Computed values

half-Heusler DyNiSb (110) deposited on orthorhombic GeSe (001) by r2SCAN+rVV10 with HSE06 band edges (remark: 4f levels left out) -> valence band lineup (film measured from the substrate) -0.0905 eV, conduction band lineup (film measured from the substrate) -0.990 eV
α-B<sub>6</sub>O (01-12) deposited on pyroxene-type BiGaO<sub>3</sub> (001) by r2SCAN+rVV10 with HSE06 band edges -> valence band lineup (film measured from the substrate) 1.08 eV, conduction band lineup (film measured from the substrate) 0.941 eV